orthorhombic NbGeO$_{4}$ in Cmmm (-1% biaxial strain in the (001) plane) was studied in BEEF-vdW, where its atomic volume equals 10.8 Å3/atom.
trigonal PtTiSe$_{4}$ in P$\bar{3}$m1 was studied in GFN1-xTB (tight binding) (remark: doubtful: it relaxed to a cell whose proportions differ from the given one's by over 8%), where its lowest optical phonon frequency at Γ (imaginary shown as negative) equals -84.92 cm^-1.
Within RS-DDH, monoclinic CaSiP$_{2}$O$_{8}$ in C2/c is found to have a theoretical minimum vertical band gap of 9.661 eV.
When Bi2S3 (Pnma) is measured, the smallest direct gap is 1.7 eV (electrodeposited film). bismuthinite (bismuth(III) sulfide) in Pnma (+1.5% biaxial strain in the (100) plane) was studied in HSE06+D3(BJ), where its theoretical minimum vertical band gap equals 2.085 eV.
tetragonal Ba$_{2}$PH in P4/nmm was studied in evGW0@r2SCAN, where its theoretical minimum vertical band gap equals 1.443 eV.
Within SevenNet-0 (machine-learned potential), ZnTiF6 in P-31c is found to have a compression modulus of 26 GPa.
In experiments on unstrained MnPd (P4/mmm), the band gap is 0 eV (metallic, no gap). B2 MnPd in Pm-3m (-2.4% biaxial strain in the (001) plane) was studied in PBEsol+SOC (remark: not the ground state), where its theoretical E$_{g}$ equals 0.00 eV.
Within DD-r2SCANH, monoclinic C$_{8}$H$_{8}$BrNO$_{2}$ in P2$_{1}$ (+2.25% shear strain between [100] and [010]) is found to have a theoretical minimum vertical band gap of 5.109 eV.
rhombohedral Cu$_{4}$Co$_{3}$ in R3m was studied in PET-OMat-S (machine-learned potential), where its atomic volume equals 11.4 Å3/atom.
Within TASK, orthorhombic C$_{8}$O$_{4}$Te$_{2}$ in Pca2$_{1}$ is found to have a CBM effective mass of 2.60 mₑ.
HfWO5 in C2/m (-0.5% uniaxial strain along [001]) was studied in AM05, where its atomic volume equals 14.1 Å3/atom.
Within r2SCAN+D3(BJ), monoclinic HfS$_{2}$Br$_{2}$ in C2/m is found to have a m$_{h}$* (harmonic average over directions) of 2.434 mₑ.
hexagonal CsIF$_{2}$ in P6$_{3}$/mmc was studied in r2SCAN, where its m$_{h}$* (harmonic average over directions) equals 2.093 mₑ, its elastic stiffness coefficient c$_{11}$ equals 19.53 GPa, its elastic stiffness coefficient c$_{12}$ equals 11.89 GPa, its elastic stiffness coefficient c$_{13}$ equals 10.97 GPa and its elastic stiffness coefficient c$_{33}$ equals 14.91 GPa.
Within PBEsol, tetragonal Al$_{3}$Ni$_{2}$Fe in P4/mmm is found to have an average DOS within approximately ±0.4 eV of the Fermi level of 0.593 states/eV per atom.
Within r2SCAN+D3(BJ), tetragonal Sb$_{5}$Se$_{2}$ in I4/mmm is found to have a heat of formation of 0.18 eV atom⁻¹.
Within PBEsol, tetragonal Pd$_{18}$V$_{2}$MgLi$_{3}$ in I4mm is found to have a heat of formation of -0.29 eV atom⁻¹.